Si3N4 on the polar faces of Al0.25Ga0.75N, N dangling bond (backed by three Ga) (charge 0; spin moment 1 μB; 1.0 Å into the Al0.25Ga0.75N from the interface at the N face (000-1) of Al0.25Ga0.75N; nearest its centre are N at 0.0 Å, Ga at 1.9 Å and Ga at 1.9 Å) in a stack; PBEsol on HSE06 geometries (remark: atoms' shifts narrowly missed their lab check; one small model of the interface); initial-state ΔBE(N 1s) due to the defect (single atom, higher ΔBE of 2 site types 3.1 Å from defect center): 0.25 eV; defect-induced N 1s XPS binding energy shift in the initial-state approximation, averaged over the 3 atoms forming the lower-valued of 2 sets located 3.2 Å from the center of the defect: -0.06 eV; initial-state ΔBE(N 1s) due to the defect (single atom, higher ΔBE of 2 site types 3.2 Å from defect center): 0.06 eV; defect-induced initial-state N 1s binding-energy shift averaged over 2 atoms 3.3 Å from the defect center: -0.06 eV